Computed values

Compound, System, Method, Remark, O K-edge absorption threshold (taken at a cross-section of 0.25 Mb) [eV], Centre of gravity of the oxygen K-edge X-ray absorption spectrum over 528–548 eV [eV], Oxygen K-edge absorption peak energy (1st of 3 peaks) [eV], "E_peak (O K-edge XAS, 2nd of 3 peaks) [eV]", O K-edge XANES peak position (peak 3 of 3) [eV]
non-crystalline InGaZnO4, "O atom (of a hydroxyl; neighbours Zn at 1.99 Å (which has 4 O), In at 2.18 Å (6 O), Zn at 2.31 Å (5 O); H at 0.978 Å; 0.98 Å from the defect) at interstitial H (charge +1; as a hydroxyl; nearest metals Zn at 2.3 Å, In at 2.5 Å, Zn at 2.6 Å, Ga at 2.6 Å and Zn at 2.8 Å), 1 eV broadening, energy scale calibrated to ZnO's measured peak", r2SCAN with half a core hole, such values missed their lab check; a learned potential made the glass, 533.15, 540.18, 536.8, 539.6, 546.0